Computed values

| Crystal | Functional | Remark | Thermodynamic energy threshold E_thr at 0 K [eV] |
|---|---|---|---|
| gas-phase DI channel e⁻ + PH3 → 2e⁻ + PH2⁺ + H | ωB97M-V//ωB97X-D3(BJ) | not checked against measurements | 13.18 |
| gas-phase dissociative ionization e⁻ + PH2(NHMe) → PH2⁺ + NHMe + 2 e⁻ | CCSD(T)//ωB97X-D3(BJ) | not checked against measurements | 12.82 |